At the r²SCAN+D3(BJ) level, Hf2SnSe6 (P-3m1) shows a theoretical band gap of 0.75 eV.

At the r2SCAN meta-GGA level, RuZn2Pd (Cmmm) shows a volume of 13.6 Å³/atom.

At the PET-OMat-S (machine-learned potential) level, ZrSiC2 (P63mc) shows a bulk modulus of 162 GPa.

At the MACE-MPA-0 (machine-learned potential) level, HfSeH2 (Pmn2_1) shows a volume of 12.0 Å³/atom.